Simulation summary

| formula | space group | case | method | result |
|---|---|---|---|---|
| Mg4Al3GaTe4Se6 | Cm, no. 8 | - | rev-vdW-DF2 | theoretical density 4.405 g cm⁻³; mean NN distance 2.610 Å; unit-cell parameter a 34.05 Å; b-axis length 4.023 Å; c lattice constant 6.925 Å; interaxial angle β in the conventional cell 101.7 ° |
| HfNbZn2 | P4/mmm, no. 123 | scandium incorporated on the hafnium sublattice, 1 in 8 | HSE06 hybrid DFT | near-Fermi-level density of states (DOS, window half-width ≈ 0.4 eV) 0.440 states/eV per atom |
| Ti2WB2 | P4/mbm, no. 127 | (100) surface, 12.0 Å film | HSE06 hybrid DFT | WF 3.9 eV |
| MgRh2Si | P4/mmm | - | HSE06 hybrid DFT | near-Fermi-level density of states (DOS, window half-width ≈ 0.4 eV) 0.269 states/eV per atom |
| Mg3Cd2HgS6 | Cm, no. 8 | neutral magnesium vacancy defect (site 1 of 3), 36-atom cell | r2SCAN meta-GGA | total magnetic moment per cell 1.974 Bohr magnetons; maximum local spin moment 0.267 Bohr magnetons |
| Cu2SiTe3 | Fdd2, no. 43 | antimony incorporated on the silicon sublattice, 1 in 4 | HSE06 hybrid DFT | computed widest band gap in the vicinity of the Fermi level 0.570 eV; computed highest occupied to lowest unoccupied eigenvalue gap 0.000 eV |
| ordered BaSb0.75As0.25 | P1, no. 1 | - | r2SCAN meta-GGA | ΔEf -1.2 eV atom⁻¹ |
| MgYPdAu | - | (110)-oriented film, about 12 Å thick, with Cu for the outermost Au | HSE06 hybrid DFT | WF 3.2 eV |
| La2Sn5 | P2/m, no. 10 | neutral nitrogen interstitial, 28-atom cell, La-rich | MACE-MPA-0 (machine-learned potential) | E_form -0.4 eV |
| SnGe2SiO8 | Cmmm, no. 65 | neutral germanium vacancy defect, 24-atom cell | DFT (PBEsol) | mean outward relaxation of the nearest neighbours around the defect 0.102 Å; maximum host-atom displacement 0.157 Å |
| Y3Sb2Te | P-3m1, no. 164 | (10-10) surface, 11.2 Å film | r2SCAN meta-GGA | computed band-gap energy 0.0 eV |
| Ge4S2SeTe | P21/m | (010) surface, 7.8 Å film | DFT (PBEsol) | mean NN distance 2.499 Å; film thickness (nucleus to nucleus) 6.474 Å; minimum nearest-neighbour distance 2.415 Å |